Relaxed structures from a DFT study of a Si vacancy near the interface of nitrided SiO2 on the polar faces of 4H-SiC

They can include metastable forms and reference structures, such as a clean host or a free molecule. Learned potentials proposed many of the starting structures, and made any amorphous part.

A periodic cell (C83H3N13O62Si121, net moment 2 μB), relaxed in HSE06:
282
Lattice="11.0972 0 0 -0.4268 11.089 0 -0.4669 -0.38 26.8402" pbc="T T T"
C 7.985 0.741 0.487
C 2.018 2.066 0.741
C 3.241 7.29 0.715
C 6.308 6.517 0.778
C 0.139 7.971 0.773
N 5.355 9.545 0.845
N 4.993 1.365 0.949
C 10.102 2.921 0.864
C 1.175 5.068 0.915
N 10.531 10.975 0.939
N 7.074 3.6 1.011
N 4.172 4.284 1.007
N 8.294 8.862 1.026
N 2.418 10.243 0.962
N 9.198 5.841 1.082
Si 7.016 10.106 1.16
Si 4.989 7.838 1.3
Si 1.566 0.327 1.389
Si 9.707 1.095 1.376
Si 6.679 1.883 1.367
Si 3.752 2.583 1.391
Si 1.95 8.552 1.368
Si 9.984 9.349 1.431
Si 4.108 10.747 1.379
Si 0.745 3.331 1.465
Si 8.747 4.132 1.482
Si 5.823 4.769 1.467
Si 2.916 5.513 1.458
Si -0.206 6.263 1.527
Si 7.993 7.105 1.475
C 6.746 1.752 3.248
C 4.95 7.744 3.209
C 4.144 10.684 3.249
C 1.603 0.38 3.274
C 9.695 0.937 3.336
C 3.726 2.574 3.28
C 0.734 3.329 3.324
C 8.825 4.046 3.339
C 5.855 4.798 3.329
C 2.86 5.552 3.322
C 7.931 7.12 3.334
C 1.951 8.49 3.255
C -0.168 6.328 3.369
C 10.026 9.413 3.367
Si 5.924 11.022 3.802
Si 3.319 0.85 3.906
Si 0.319 1.583 3.919
Si 8.42 2.263 3.927
Si 5.453 3.03 3.912
Si 2.456 3.812 3.934
Si 4.571 6.035 3.925
Si 1.566 6.782 3.936
Si 6.601 8.352 3.946
Si 3.679 8.978 3.873
Si 0.722 9.761 3.919
Si 10.532 4.565 3.953
Si 7.546 5.327 3.955
Si 9.639 7.614 3.967
C 9.245 10.602 4.037
C 8.936 10.5 5.578
C 6.312 0.1 5.741
C 3.32 0.855 5.794
C 0.336 1.606 5.798
C 8.429 2.333 5.805
C 5.455 3.067 5.795
C 2.466 3.822 5.812
C 10.558 4.56 5.824
C 7.567 5.311 5.825
C 4.589 6.046 5.807
C 1.593 6.78 5.819
C 9.688 7.536 5.834
C 6.698 8.252 5.823
C 3.723 8.981 5.778
C 0.762 9.73 5.799
Si 7.181 9.989 6.34
Si 1.612 0.362 6.413
Si 9.725 1.102 6.38
Si 6.726 1.823 6.404
Si 3.749 2.583 6.415
Si 0.756 3.33 6.42
Si 8.843 4.068 6.416
Si 5.863 4.803 6.428
Si 2.886 5.551 6.426
Si -0.123 6.296 6.426
Si 7.985 7.032 6.446
Si 5 7.765 6.439
Si 2.027 8.5 6.436
Si 10.147 9.261 6.403
Si 4.177 10.705 6.396
C 1.61 0.356 8.287
C 9.712 1.085 8.261
C 6.724 1.841 8.297
C 3.753 2.591 8.292
C 0.755 3.328 8.298
C 8.842 4.075 8.284
C 5.862 4.806 8.314
C 2.893 5.552 8.302
C -0.12 6.3 8.297
C 7.997 7.03 8.329
C 5.005 7.763 8.322
C 2.024 8.5 8.329
C 10.135 9.26 8.298
C 7.175 9.989 8.261
C 4.167 10.712 8.298
Si -0.093 -0.114 8.933
Si 8.01 0.615 8.92
Si 5.018 1.351 8.932
Si 2.056 2.069 8.889
Si 10.11 2.824 8.859
Si 7.146 3.575 8.93
Si 1.179 5.088 8.895
Si 9.283 5.791 8.94
Si 6.287 6.532 8.949
Si 0.307 8.015 8.949
Si 8.434 8.764 8.932
Si 5.454 9.487 8.924
Si 4.16 4.314 8.951
Si 3.303 7.268 8.966
Si 2.456 10.224 8.953
C 2.064 2.059 10.747
C 10.102 2.823 10.707
C -0.089 -0.106 10.836
C 8.007 0.623 10.819
C 5.01 1.355 10.827
C 7.154 3.586 10.824
C 1.181 5.1 10.753
C 9.288 5.79 10.836
C 6.29 6.533 10.84
C 8.432 8.772 10.826
C 5.439 9.476 10.83
C 4.162 4.319 10.857
C 3.295 7.26 10.867
C 0.293 8.011 10.857
C 2.444 10.219 10.863
Si 0.748 3.325 11.138
Si 9.726 1.133 11.429
Si 6.717 1.862 11.431
Si 8.881 4.052 11.431
Si 8.007 7.04 11.431
Si 7.139 9.992 11.446
Si 1.609 0.386 11.499
Si 3.722 2.59 11.458
Si 5.882 4.811 11.475
Si 2.86 5.531 11.492
Si -0.105 6.268 11.488
Si 5.004 7.744 11.486
Si 2 8.486 11.485
Si 10.134 9.273 11.472
Si 4.161 10.715 11.453
C 0.748 3.32 12.862
C 9.742 1.163 13.326
C 6.699 1.877 13.3
C 8.918 4.042 13.348
C 8.014 7.053 13.294
C 7.124 10.003 13.332
C 4.153 10.702 13.344
C 3.704 2.605 13.366
C 5.922 4.824 13.387
C 2.838 5.493 13.428
C -0.115 6.244 13.44
C 4.984 7.716 13.407
C 1.98 8.475 13.37
C 10.126 9.306 13.38
C 1.607 0.409 13.486
Si 6.269 0.155 13.937
Si 0.373 1.832 13.884
Si 8.422 2.351 13.913
Si 2.225 3.726 13.878
Si -0.359 4.373 13.889
Si 7.682 5.325 13.915
Si 3.697 8.973 13.924
Si 8.816 10.548 13.936
Si 3.351 0.881 13.997
Si 5.437 3.121 13.982
Si 4.568 5.955 14.046
Si 9.692 7.577 13.952
Si 6.715 8.258 13.96
Si 1.578 6.722 14.084
Si 0.732 9.736 14.063
C 0.747 3.291 15.175
H 6.729 8.256 15.44
O 7.977 5.45 15.528
O 3.496 8.929 15.546
O 3.658 0.966 15.62
O 8.404 2.188 15.55
O 8.561 10.737 15.569
N 6.313 0.412 15.678
N 5.39 3.104 15.744
O 4.567 5.675 15.685
N 9.52 7.775 15.664
N 0.749 9.423 15.808
N 1.638 6.788 15.865
Si 7.934 0.756 16.176
Si 5.071 1.468 16.282
H 0.732 3.263 16.262
Si 2.14 8.43 16.282
Si 9.001 6.321 16.427
Si 5.027 4.497 16.723
O 10.369 5.447 16.707
Si -0.607 8.777 16.691
Si 0.617 6.26 17.187
O 6.129 5.183 17.707
O 8.225 6.774 17.74
O 0.038 7.69 17.721
O 7.925 0.877 17.754
O 3.931 3.936 17.821
O 2.592 8.423 17.811
O 9.792 9.701 17.819
O 4.915 1.526 17.898
Si 6.877 6.362 18.514
O 1.148 5.667 18.627
Si 3.997 2.592 18.735
O 5.96 7.688 18.683
O 0.273 0.674 18.82
O 2.514 1.988 18.921
Si 10.014 10.487 19.208
Si 7.621 0.387 19.25
Si 2.464 8.862 19.342
O 6.026 10.349 19.293
O 2.06 10.425 19.347
Si 1.722 0.75 19.543
Si 5.532 8.853 19.724
O 8.996 -0.249 19.762
O 7.43 5.842 19.932
Si 0.666 6.398 20.037
O 3.943 8.792 19.974
O 7.403 1.732 20.114
O 10.126 6.235 20.12
O 1.428 7.85 20.085
O 4.59 2.803 20.214
O -0.375 9.846 20.558
Si 8.793 5.528 20.745
O 8.905 3.899 20.821
O 1.439 0.888 21.145
O 6.213 8.486 21.134
Si 7.898 2.72 21.306
O 1.141 5.704 21.429
Si 5.105 2.627 21.732
Si 0.218 10.717 21.816
O 6.527 3.393 21.866
O 5.414 1.087 22.149
O 7.629 10.429 22.149
O 8.56 6.098 22.23
O 8.628 1.86 22.469
Si 6.623 9.226 22.491
O 10.536 0.113 22.748
O 3.983 3.14 22.759
O 1.258 9.955 22.799
Si 8.977 0.364 22.977
Si 1.269 5.803 23.032
O 5.348 9.841 23.261
O 7.35 8.162 23.417
Si 5.287 0.26 23.533
O 1.825 4.384 23.534
Si 7.718 6.606 23.49
O 2.331 6.934 23.472
O 6.37 5.732 23.689
O -0.093 6.139 23.828
O 3.734 0.224 23.893
Si 3.175 3.681 24.039
Si 2.027 10.386 24.165
O 8.63 0.069 24.544
O 4.559 7.334 24.738
O 6.151 0.919 24.755
O 4.179 4.703 24.788
O 8.61 6.535 24.814
Si 2.962 7.542 24.819
Si 5.275 5.882 24.856
O 2.535 9.075 24.935
O 1.502 0.17 25.127
O 2.638 2.562 25.077
Si 10.093 6.079 25.164
O -0.054 2.209 25.259
O 8.28 2.424 25.348
Si 7.614 0.926 25.483
O 9.96 4.505 25.564
Si 1.421 1.681 25.703
Si 9.728 2.935 25.881
O 6.097 5.874 26.241
O 2.481 6.735 26.15
O -0.407 7.207 26.208
H 0.745 4.703 26.667

A periodic cell (C83H3N13O62Si121, net moment 4 μB), relaxed in HSE06:
282
Lattice="11.0972 0 0 -0.4268 11.089 0 -0.4669 -0.38 26.8402" pbc="T T T"
C 7.986 0.704 0.543
C 2.03 2.058 0.73
C 3.292 7.288 0.704
C 0.217 7.933 0.654
C 10.132 2.954 0.798
C 6.34 6.52 0.768
N 5.007 1.376 0.95
C 1.218 5.056 0.88
N 8.379 8.792 0.904
N 5.391 9.562 0.864
N 10.539 10.969 0.916
N 7.096 3.609 0.994
N 4.197 4.283 0.999
N 9.249 5.829 1.026
N 2.444 10.248 0.964
Si 7.103 10.01 1.24
Si 9.729 1.135 1.295
Si 5.026 7.853 1.306
Si 1.995 8.545 1.344
Si 10.059 9.277 1.277
Si 1.573 0.322 1.379
Si 6.683 1.903 1.369
Si 3.76 2.588 1.386
Si 0.766 3.331 1.44
Si 8.777 4.141 1.449
Si 2.947 5.515 1.443
Si 8.05 7.083 1.422
Si 4.134 10.757 1.383
Si 5.844 4.779 1.457
Si -0.157 6.248 1.476
C 9.729 1.351 3.143
C 10.314 9.059 3.115
C 6.926 9.982 3.11
C 4.991 7.764 3.217
C 2.014 8.487 3.241
C 1.574 0.378 3.267
C 6.705 1.863 3.26
C 3.712 2.592 3.279
C 0.757 3.337 3.307
C 8.826 4.106 3.316
C 5.856 4.831 3.321
C 2.885 5.563 3.31
C -0.11 6.268 3.329
C 7.98 7.064 3.295
C 4.125 10.738 3.269
Si 6.262 0.158 3.898
Si 3.279 0.873 3.909
Si 0.309 1.604 3.904
Si 8.388 2.369 3.909
Si 5.424 3.094 3.914
Si 2.458 3.833 3.927
Si 10.55 4.551 3.933
Si 7.553 5.339 3.938
Si 4.581 6.061 3.921
Si 1.594 6.783 3.92
Si 9.691 7.516 3.92
Si 6.702 8.295 3.877
Si 3.72 9.005 3.879
Si 0.745 9.74 3.891
C 6.271 0.141 5.793
C 3.287 0.875 5.801
C 0.303 1.609 5.789
C 8.408 2.357 5.795
C 5.432 3.095 5.801
C 2.449 3.836 5.809
C 10.549 4.567 5.812
C 7.556 5.329 5.816
C 4.58 6.063 5.806
C 1.589 6.79 5.809
C 9.69 7.533 5.801
C 6.693 8.282 5.781
C 3.713 9.004 5.785
C 0.732 9.735 5.782
C 8.835 10.479 6.01
Si 1.579 0.37 6.409
Si 9.694 1.134 6.406
Si 6.706 1.861 6.428
Si 3.727 2.601 6.42
Si 0.738 3.337 6.417
Si 8.832 4.089 6.414
Si 5.851 4.825 6.431
Si 2.877 5.563 6.424
Si -0.125 6.301 6.417
Si 7.979 7.054 6.428
Si 4.994 7.783 6.426
Si 2.011 8.511 6.43
Si 10.136 9.24 6.43
Si 7.104 9.993 6.427
Si 4.137 10.73 6.422
C 1.583 0.365 8.286
C 9.691 1.115 8.294
C 6.705 1.864 8.315
C 3.733 2.604 8.297
C 0.737 3.338 8.298
C 8.827 4.093 8.286
C 5.848 4.823 8.318
C 2.879 5.563 8.301
C -0.132 6.309 8.293
C 7.981 7.048 8.319
C 4.992 7.778 8.318
C 2.007 8.511 8.328
C 10.128 9.253 8.329
C 7.114 9.993 8.326
C 4.137 10.728 8.318
Si -0.117 -0.104 8.942
Si 7.985 0.631 8.941
Si 4.996 1.367 8.945
Si 2.035 2.079 8.892
Si 10.094 2.846 8.876
Si 7.131 3.595 8.941
Si 1.165 5.097 8.894
Si 9.268 5.808 8.938
Si 6.272 6.549 8.95
Si 8.412 8.774 8.947
Si 4.144 4.328 8.954
Si 3.289 7.279 8.962
Si 0.297 8.017 8.965
Si 5.412 9.494 8.961
Si 2.428 10.236 8.96
C 10.085 2.841 10.722
C -0.109 -0.094 10.845
C 7.987 0.636 10.836
C 4.991 1.368 10.838
C 2.045 2.068 10.751
C 7.138 3.6 10.834
C 1.166 5.11 10.754
C 9.272 5.804 10.838
C 6.275 6.547 10.844
C 8.413 8.782 10.839
C 4.147 4.33 10.861
C 3.279 7.271 10.867
C 0.281 8.017 10.869
C 5.409 9.485 10.857
C 2.421 10.23 10.87
Si 0.733 3.337 11.146
Si 9.708 1.147 11.439
Si 6.699 1.876 11.443
Si 8.865 4.067 11.442
Si 7.99 7.051 11.439
Si 1.589 0.397 11.507
Si 3.704 2.602 11.465
Si 5.865 4.824 11.482
Si 2.844 5.542 11.494
Si -0.121 6.277 11.494
Si 4.984 7.752 11.499
Si 1.985 8.496 11.491
Si 10.118 9.283 11.479
Si 7.117 10.002 11.457
Si 4.137 10.729 11.467
C 0.734 3.331 12.869
C 9.726 1.175 13.336
C 6.682 1.888 13.31
C 7.999 7.062 13.301
C 7.107 10.013 13.342
C 3.687 2.616 13.372
C 8.903 4.053 13.358
C 5.905 4.835 13.395
C 2.824 5.504 13.43
C -0.129 6.253 13.445
C 4.967 7.723 13.419
C 1.967 8.487 13.374
C 10.111 9.316 13.387
C 4.134 10.715 13.355
C 1.59 0.42 13.493
Si 6.253 0.165 13.945
Si 0.358 1.843 13.892
Si 8.406 2.361 13.924
Si 2.21 3.738 13.885
Si -0.374 4.384 13.898
Si 7.665 5.335 13.923
Si 3.682 8.985 13.93
Si 8.801 10.558 13.944
Si 3.333 0.892 14.006
Si 5.421 3.131 13.991
Si 9.677 7.586 13.956
Si 6.699 8.267 13.97
Si 4.551 5.963 14.057
Si 1.566 6.735 14.083
Si 0.717 9.746 14.068
C 0.733 3.301 15.182
H 6.714 8.263 15.45
O 7.961 5.46 15.535
O 3.64 0.976 15.629
O 8.388 2.195 15.562
O 3.484 8.944 15.552
O 8.547 10.744 15.578
N 6.298 0.418 15.687
O 4.549 5.676 15.696
N 9.507 7.783 15.668
N 5.374 3.109 15.751
N 0.736 9.431 15.812
N 1.632 6.801 15.86
Si 7.919 0.76 16.187
Si 5.056 1.472 16.29
H 0.717 3.273 16.27
Si 2.129 8.442 16.285
Si 8.993 6.327 16.428
Si 5.015 4.498 16.734
O 10.363 5.451 16.694
Si -0.616 8.78 16.695
Si 0.611 6.264 17.174
O 6.128 5.179 17.709
O 8.229 6.773 17.748
O 0.03 7.688 17.719
O 7.913 0.872 17.765
O 3.928 3.935 17.84
O 2.58 8.44 17.813
O 9.786 9.702 17.826
O 4.903 1.522 17.905
Si 6.884 6.348 18.522
O 1.159 5.661 18.6
O 5.968 7.673 18.696
O 0.281 0.665 18.832
Si 3.998 2.589 18.753
O 2.516 1.99 18.959
Si 10.017 10.48 19.217
Si 7.622 0.379 19.264
O 6.03 10.336 19.308
Si 2.464 8.86 19.35
O 2.069 10.426 19.379
Si 1.722 0.747 19.57
Si 5.535 8.839 19.733
O 9.001 -0.253 19.772
O 7.451 5.807 19.926
Si 0.69 6.376 20.02
O 3.946 8.777 19.973
O 7.413 1.722 20.132
O 10.153 6.202 20.127
O 1.429 7.84 20.08
O 4.616 2.792 20.222
O -0.376 9.831 20.564
Si 8.812 5.506 20.748
O 8.927 3.879 20.85
O 6.211 8.464 21.143
O 1.42 0.879 21.169
Si 7.916 2.7 21.329
O 1.216 5.662 21.381
Si 5.128 2.609 21.739
Si 0.212 10.694 21.83
O 6.547 3.379 21.885
O 5.44 1.072 22.162
O 8.569 6.109 22.217
O 7.621 10.408 22.158
O 8.639 1.83 22.491
Si 6.615 9.204 22.501
O 10.53 0.066 22.774
O 3.998 3.115 22.759
O 1.262 9.929 22.8
Si 8.972 0.329 22.999
Si 1.306 5.776 22.985
O 5.338 9.82 23.265
O 7.34 8.145 23.432
Si 5.29 0.241 23.541
O 1.85 4.368 23.526
Si 7.739 6.598 23.491
O 2.342 6.917 23.457
O 6.415 5.692 23.694
O -0.09 6.104 23.716
O 3.732 0.215 23.878
Si 3.195 3.661 24.037
Si 2.039 10.362 24.16
O 8.616 0.018 24.564
O 4.59 7.314 24.669
O 6.143 0.88 24.781
O 4.206 4.68 24.781
Si 5.298 5.864 24.837
O 8.66 6.548 24.798
Si 2.997 7.524 24.793
O 2.563 9.054 24.925
O 1.52 0.14 25.133
O 2.65 2.543 25.073
Si 10.143 6.047 25.081
O -0.043 2.166 25.223
O 8.283 2.369 25.352
Si 7.604 0.874 25.511
O 9.986 4.474 25.461
Si 1.433 1.658 25.692
Si 9.743 2.919 25.825
O 2.564 6.714 26.138
O -0.253 7.12 26.109
O 6.106 5.883 26.228
H 0.793 4.682 26.631

A periodic cell (C83H3N13O62Si121, charge -1, net moment 3 μB), relaxed in HSE06:
282
Lattice="11.0972 0 0 -0.4268 11.089 0 -0.4669 -0.38 26.8402" pbc="T T T"
C 7.987 0.701 0.554
C 2.031 2.058 0.735
C 3.293 7.29 0.715
C 0.21 7.939 0.678
C 10.131 2.945 0.81
C 6.337 6.521 0.775
C 1.216 5.055 0.889
N 8.376 8.786 0.902
N 5.393 9.561 0.869
N 10.545 10.97 0.912
N 5.007 1.376 0.951
N 7.097 3.608 0.995
N 4.197 4.283 0.999
N 9.249 5.826 1.028
N 2.446 10.247 0.965
Si 9.728 1.121 1.337
Si 5.028 7.859 1.32
Si 10.047 9.288 1.317
Si 7.11 10.007 1.277
Si 1.57 0.318 1.387
Si 6.685 1.9 1.377
Si 3.762 2.586 1.392
Si 8.051 7.084 1.428
Si 1.99 8.547 1.357
Si 4.138 10.753 1.391
Si 0.762 3.329 1.453
Si 8.779 4.137 1.46
Si 5.846 4.778 1.462
Si 2.946 5.515 1.45
Si -0.16 6.251 1.49
C 10.266 9.104 3.15
C 6.986 9.998 3.14
C 9.711 1.278 3.178
C 5.001 7.768 3.226
C 2.014 8.492 3.25
C 1.578 0.378 3.27
C 6.705 1.863 3.263
C 3.713 2.592 3.282
C 0.755 3.327 3.316
C 8.825 4.096 3.324
C 5.856 4.831 3.324
C 2.886 5.562 3.316
C -0.115 6.269 3.339
C 7.981 7.058 3.299
C 4.134 10.74 3.275
Si 6.286 0.148 3.895
Si 3.281 0.869 3.907
Si 0.286 1.585 3.901
Si 8.403 2.342 3.906
Si 5.427 3.091 3.913
Si 2.454 3.829 3.927
Si 10.549 4.548 3.934
Si 7.558 5.337 3.936
Si 4.585 6.066 3.92
Si 1.592 6.787 3.919
Si 9.689 7.539 3.919
Si 6.721 8.314 3.877
Si 3.723 9.006 3.879
Si 0.723 9.741 3.888
C 6.272 0.141 5.795
C 3.289 0.874 5.802
C 0.303 1.608 5.792
C 8.409 2.356 5.797
C 5.432 3.095 5.803
C 2.449 3.835 5.811
C 10.55 4.565 5.816
C 7.557 5.328 5.818
C 4.581 6.064 5.808
C 1.59 6.79 5.811
C 9.691 7.532 5.804
C 6.695 8.282 5.784
C 3.715 9.004 5.788
C 0.733 9.734 5.784
C 8.836 10.478 5.926
Si 1.577 0.368 6.4
Si 9.688 1.107 6.383
Si 6.71 1.858 6.419
Si 3.728 2.6 6.415
Si 0.736 3.331 6.411
Si 8.832 4.084 6.408
Si 5.853 4.825 6.425
Si 2.877 5.564 6.419
Si -0.128 6.303 6.411
Si 7.981 7.056 6.42
Si 4.999 7.786 6.421
Si 2.01 8.514 6.424
Si 10.117 9.259 6.401
Si 7.131 10.001 6.399
Si 4.143 10.731 6.415
C 1.584 0.365 8.285
C 9.692 1.115 8.285
C 6.706 1.864 8.313
C 3.734 2.604 8.297
C 0.738 3.338 8.299
C 8.828 4.093 8.286
C 5.849 4.823 8.317
C 2.88 5.563 8.301
C -0.131 6.309 8.293
C 7.982 7.048 8.318
C 4.993 7.778 8.318
C 2.008 8.511 8.328
C 10.128 9.254 8.318
C 7.116 9.994 8.316
C 4.138 10.728 8.318
Si -0.12 -0.105 8.928
Si 7.989 0.629 8.928
Si 4.998 1.366 8.937
Si 2.035 2.078 8.885
Si 10.093 2.841 8.867
Si 7.132 3.594 8.934
Si 4.145 4.328 8.947
Si 1.165 5.097 8.888
Si 9.269 5.808 8.93
Si 6.274 6.55 8.943
Si 8.414 8.778 8.934
Si 5.418 9.496 8.949
Si 3.29 7.28 8.955
Si 0.294 8.021 8.953
Si 2.429 10.236 8.952
C 2.046 2.069 10.749
C 10.085 2.841 10.718
C -0.109 -0.094 10.84
C 7.988 0.637 10.832
C 4.992 1.368 10.836
C 7.139 3.6 10.832
C 1.167 5.11 10.752
C 9.272 5.804 10.835
C 6.276 6.547 10.842
C 8.414 8.783 10.834
C 4.147 4.33 10.859
C 3.28 7.271 10.866
C 0.281 8.018 10.865
C 5.41 9.485 10.853
C 2.422 10.23 10.868
Si 0.733 3.337 11.139
Si 9.709 1.147 11.429
Si 6.7 1.875 11.435
Si 8.866 4.068 11.433
Si 7.991 7.052 11.431
Si 7.119 10.003 11.447
Si 1.589 0.397 11.497
Si 3.705 2.602 11.458
Si 5.866 4.825 11.475
Si 2.845 5.543 11.487
Si -0.12 6.278 11.485
Si 4.986 7.753 11.491
Si 1.985 8.496 11.484
Si 10.118 9.283 11.469
Si 4.138 10.728 11.459
C 0.735 3.331 12.864
C 9.727 1.174 13.332
C 6.683 1.888 13.307
C 7.999 7.063 13.298
C 7.108 10.013 13.337
C 3.687 2.616 13.37
C 8.903 4.053 13.354
C 5.906 4.835 13.393
C 2.824 5.504 13.428
C -0.129 6.253 13.442
C 4.968 7.723 13.416
C 1.967 8.487 13.373
C 10.111 9.316 13.383
C 4.135 10.715 13.352
C 1.591 0.42 13.49
Si 6.254 0.165 13.938
Si 0.358 1.843 13.886
Si 8.407 2.361 13.918
Si 2.21 3.738 13.88
Si -0.373 4.384 13.89
Si 7.666 5.335 13.917
Si 9.678 7.586 13.95
Si 3.683 8.985 13.925
Si 8.802 10.558 13.937
Si 3.333 0.892 14
Si 5.421 3.131 13.984
Si 6.7 8.268 13.963
Si 4.552 5.963 14.052
Si 1.565 6.734 14.078
Si 0.717 9.747 14.061
C 0.733 3.302 15.177
H 6.716 8.266 15.444
O 7.962 5.46 15.532
O 3.485 8.943 15.549
O 3.639 0.976 15.626
O 8.388 2.195 15.558
O 8.548 10.743 15.574
N 6.298 0.417 15.683
N 5.374 3.109 15.748
O 4.55 5.676 15.695
N 9.51 7.782 15.665
N 0.736 9.433 15.809
N 1.63 6.801 15.861
Si 7.919 0.76 16.18
Si 5.056 1.472 16.283
H 0.716 3.274 16.265
Si 2.127 8.443 16.279
Si 8.993 6.327 16.423
Si 5.016 4.497 16.729
O 10.361 5.451 16.7
Si -0.616 8.781 16.69
Si 0.61 6.266 17.175
O 6.127 5.179 17.707
O 8.226 6.776 17.744
O 0.028 7.69 17.719
O 7.913 0.871 17.76
O 3.931 3.934 17.839
O 2.577 8.445 17.809
O 9.786 9.702 17.823
O 4.903 1.52 17.9
Si 6.883 6.349 18.518
O 1.156 5.665 18.604
Si 4 2.587 18.75
O 5.966 7.673 18.696
O 0.281 0.666 18.825
O 2.515 1.991 18.953
Si 10.017 10.481 19.214
Si 7.622 0.38 19.259
Si 2.463 8.863 19.347
O 6.03 10.337 19.303
O 2.069 10.429 19.379
Si 1.72 0.749 19.567
Si 5.535 8.84 19.733
O 9 -0.252 19.767
O 7.45 5.807 19.922
Si 0.685 6.38 20.024
O 3.945 8.779 19.969
O 7.413 1.723 20.125
O 10.147 6.206 20.123
O 1.427 7.844 20.078
O 4.615 2.783 20.221
O -0.375 9.837 20.561
Si 8.808 5.507 20.75
O 8.924 3.878 20.845
O 6.211 8.467 21.141
O 1.415 0.887 21.163
Si 7.913 2.699 21.328
O 1.202 5.672 21.389
Si 5.126 2.607 21.742
Si 0.209 10.701 21.831
O 6.543 3.382 21.876
O 5.449 1.074 22.166
O 8.565 6.107 22.217
O 7.624 10.408 22.154
O 8.634 1.829 22.486
Si 6.618 9.205 22.502
O 10.525 0.072 22.77
O 3.992 3.114 22.754
O 1.264 9.939 22.795
Si 8.966 0.33 23.007
Si 1.296 5.779 22.998
O 5.34 9.821 23.261
O 7.344 8.142 23.425
Si 5.297 0.242 23.549
O 1.85 4.368 23.517
Si 7.739 6.593 23.498
O 2.329 6.922 23.463
O 6.413 5.691 23.694
O -0.099 6.099 23.731
O 3.735 0.219 23.868
Si 3.191 3.66 24.038
Si 2.041 10.37 24.161
O 8.61 0.01 24.564
O 4.586 7.313 24.643
O 6.15 0.876 24.785
O 4.204 4.68 24.771
Si 5.295 5.867 24.839
O 8.658 6.545 24.802
Si 2.996 7.527 24.798
O 2.568 9.06 24.915
O 1.52 0.147 25.125
O 2.646 2.543 25.068
Si 10.139 6.043 25.105
O -0.043 2.169 25.226
O 8.288 2.357 25.352
Si 7.609 0.865 25.534
O 9.978 4.467 25.465
Si 1.43 1.66 25.704
Si 9.742 2.912 25.845
O 2.574 6.721 26.142
O -0.262 7.121 26.124
O 6.094 5.893 26.228
H 0.789 4.679 26.64
